Simulation summary

| crystal | system | method | remark | result |
|---|---|---|---|---|
| amorphous In-Ga-Zn oxide (In:Ga:Zn = 2:1:1) | O atom (neighbours Ga at 1.87 Å (which has 5 O), In at 2.06 Å (6 O), In at 2.10 Å (5 O)), defect-free, quenched sample 3, 1 eV broadening, energy scale calibrated to ZnO's measured peak | r2SCAN with a full core hole | not checked against measurements; a learned potential made the glass | X-ray absorption cross-section σ at O K-edge peak 1 of 3 0.77 Mb; absolute height of the 2nd of 3 peaks in the oxygen K-edge absorption spectrum 0.80 Mb; O K-edge NEXAFS cross section at the 3rd of 3 maxima 0.88 Mb |
| gas-phase ion-pair formation e⁻ + TiCpCl3 → TiCpCl2⁺ + Cl⁻ + e⁻ | - | B2GP-PLYP-D3(BJ)//ωB97X-D3(BJ) | not checked against measurements | thermodynamic threshold energy at 0 K 7.82 eV |